Calculated properties

Crystal & Case & Theory & Remark & Result \\
\hline
GaAlAs2 (P-4m2) at a substitutional Mg doping level of 1.4×10²¹/cm³ (12.5% of Al positions) & ordered alloy, periodic array of neutral dopants, at the undoped r2SCAN lattice, no spin-orbit coupling & LAK on r²SCAN geometries & not checked against measurements & band velocity at the Fermi surface normalized to the undoped band's (corrected for the dopant array's band folding) 0.93; fraction of spectral weight remaining in the unfolded band at the Fermi surface (FS) 81 %; Mg-derived fraction of the band at the Fermi level E_F 1.5 %; replaced-atom character of the undoped band at the Fermi surface 1.1 % \\
H loss from Si3H8* to form SiH3SiH2SiH2* and H* on the Si-terminated (111) facet of C54-type TiSi2 already bearing 15.4 F adatoms per nm² & 1.36 nm² cell & rev-vdW-DF2 & this method missed its lab check on clean surfaces' barriers; the surface itself rearranges; the layer rearranges into a lower form than its reference; an adsorbed state may be short-lived; it may split as it lands; the layer has a lower arrangement that the search missed; counts from the reactant's rearranged layer; may include a further rebuilding of the surface & transition-state energy relative to the adsorbed reactant 1.43 eV \\
monoclinic (P21/c) HfO2 with Sc on 3.12% of the cation sites and V on 3.12% of the cation sites & stress-free, one quasi-random Hf30ScVO64 cell & r²SCAN+rVV10 & - & effective coordination number of scandium 6.5; mean bond length around Sc 2.144 Å; effective coordination number of hafnium 6.7; mean bond length around Hf 2.123 Å; effective coordination number of vanadium 4.5; mean bond length around V 1.863 Å \\
MgZnO2 (Pmc2₁) containing 6.6×10²⁰ cm⁻³ Hf dopants on Mg sites (Hf occupancy of 3.12% of the Mg sites) & ordered alloy, periodic array of neutral dopants, at the undoped r2SCAN lattice, no spin-orbit coupling & r2SCAN & the same calculation in HSE06 missed its lab check & optical effective mass of the conduction electrons 0.505 m₀; unscreened Drude plasma energy 1.90 eV \\
monolayer MoS2, with one top S in 16 missing & reaction TiCl4 → TiCl3* + Cl* (dissociative adsorption), 1.40 nm² cell & r²SCAN+rVV10 & its electronic state is in doubt & ΔE_ZPE of the product state, referenced to the separated reactants 0.01 eV \\
wurtzite aluminum nitride & K substituting for Al, charge -1, spin 1/2, about Cs symmetry, nucleus: Al with 4 N at 1.86 to 1.89 Å, 1.88 Å from the atom with the most spin, mean of 2 alike & DD-PBE0 on HSE06 geometries & the isotropic part lacks core polarization & ²⁷Al isotropic hyperfine coupling constant -27.5 MHz; b(²⁷Al) = (A_∥ − A_iso)/2 0.72 MHz \\
bare RuAl(110) & ordered monolayer of the phosphonic acid C6H7O3P (R-PO(OH)2 → RPO3* + H2, R = phenyl), 3.19 molecules per nm², 2 per cell & rev-vdW-DF2 & r2SCAN+rVV10's magnetism here may be an artefact; the molecules pull a cation off the surface, and may etch it & mean molecule–substrate bond count 3.5 per molecule; mean O_ads–Al_surf bond length 1.84 Å; adsorbate–substrate bond distance r(O–Ru) 2.23 Å \\
the gas-phase ion-pair formation e⁻ + W(NtBu)(NMe2)2 → W(NtBu)(NMe2)⁻ + NMe2⁺ (rearranged) + e⁻ & - & r²SCAN-D4//ωB97X-D3(BJ) & not checked against measurements; a ground state's spin is unsure & thermochemical threshold E_th(0 K) 9.04 eV \\